First-principles data

- TiZr2S2Se4 (space group P3m1), niobium replacing zirconium (NbZr) (next to 6 Se), 1 in every 8 substituted: rVV10 substitution energy 1.62 eV
- tetragonal lead titanate, antimony replacing lead (SbPb), 1 in every 8 substituted: DFT (LDA) (remark: doubtful: it includes the strain energy of another functional's geometry) substitution energy 0.90 eV
- TlSe-type In0.5Ga0.5Se, cadmium replacing gallium (CdGa), 1 in every 8 substituted: DFT-r2SCAN substitution energy 0.80 eV
- ordered Ta1.5Nb0.5VC3 (space group P4mm), titanium replacing vanadium (Ti(V)) (site 1 of 2), 1 in every 8 substituted: DFT-PBEsol substitution energy -1.25 eV
- MoW2SnS8 (space group Pmm2), antimony replacing tungsten (SbW) (site 1 of 2), 1 in every 4 substituted: DFT (LDA) (remark: doubtful: it includes the strain energy of another functional's geometry) substitution energy 3.88 eV
- IrTa (space group Pmma), magnesium replacing iridium (MgIr) (site 1 of 2), 1 in every 12 substituted: r2SCAN+D3(BJ)-ATM substitution energy 2.23 eV
- ilmenite-type zinc metastannate (space group R-3), sodium replacing zinc (NaZn), 1 in every 8 substituted: DFT (LDA) (remark: doubtful: it includes the strain energy of another functional's geometry) substitution energy 1.43 eV
- MoSi2-type PdTi2 (space group I4/mmm), gold replacing titanium (AuTi), 1 in every 18 substituted: DFT-PBEsol substitution energy 0.37 eV